With a model fitted to full electron-phonon transport (PBEsol, on bands fitted to HSE06's), we obtain for CaSnO3 (R-3) a maximum p-type power factor (direction-averaged, from a model fitted to full matrix elements) of 10 μW/(cm K²).
With r²SCAN, we obtain for Fe2Co2Ge (R-3m, #166) a largest local moment of 2.85 μB, a magnetization of 1.72 T, an absolute value of the spin polarization at EF of 24 % and an energy by which FM order is favored over the best competing order of 133 meV per magnetic atom.